Tm5Co4Ge10 [P4/mbm, no. 127] by r²SCAN → Tm 5d projected DOS at the Fermi level (states/eV per Tm atom) 0.42, Co 3d projected DOS at the Fermi level (states/eV per Co atom) 0.81, Ge 4s projected DOS at the Fermi level (states/eV per Ge atom) 0.035, Ge 4p projected DOS at the Fermi level (states/eV per Ge atom) 0.23
Ba3Cu4Zn2 [C2/m, no. 12] by r²SCAN → Ba 5d projected DOS at the Fermi level (states/eV per Ba atom) 0.92, Cu 3d projected DOS at the Fermi level (states/eV per Cu atom) 0.083, Zn 3d projected DOS at the Fermi level (states/eV per Zn atom) 0.008
NiAl (nickel monoaluminide) [P2_13, no. 198] by r²SCAN → Ni 3d projected DOS at the Fermi level (states/eV per Ni atom) 0.30, Al 3p projected DOS at the Fermi level (states/eV per Al atom) 0.18
La2YMg5 [I4/mmm, no. 139] by r²SCAN → La 5d projected DOS at the Fermi level (states/eV per La atom) 1.36, La 4f projected DOS at the Fermi level (states/eV per La atom) 0.14, Y 4d projected DOS at the Fermi level (states/eV per Y atom) 1.57
BaSnSb [P4/nmm, no. 129] by r2SCAN+rVV10 → Ba 5d projected DOS at the Fermi level (states/eV per Ba atom) 0.22, Sn 5s projected DOS at the Fermi level (states/eV per Sn atom) 0.053, Sn 5p projected DOS at the Fermi level (states/eV per Sn atom) 0.46, Sb 5s projected DOS at the Fermi level (states/eV per Sb atom) 0.004, Sb 5p projected DOS at the Fermi level (states/eV per Sb atom) 0.52
Sc3Se4 [R-3m] by r2SCAN+rVV10 → Sc 3d projected DOS at the Fermi level (states/eV per Sc atom) 0.57, Se 4p projected DOS at the Fermi level (states/eV per Se atom) 0.061
HfNi4Zn [F-43m, no. 216] by r²SCAN → Hf 5d projected DOS at the Fermi level (states/eV per Hf atom) 0.41, Ni 3d projected DOS at the Fermi level (states/eV per Ni atom) 0.73, Zn 3d projected DOS at the Fermi level (states/eV per Zn atom) 0.009
Ca3Pd7As4 [C2/m] by r²SCAN → Ca 3d projected DOS at the Fermi level (states/eV per Ca atom) 0.24, Pd 4d projected DOS at the Fermi level (states/eV per Pd atom) 0.37, As 4s projected DOS at the Fermi level (states/eV per As atom) 0.042, As 4p projected DOS at the Fermi level (states/eV per As atom) 0.57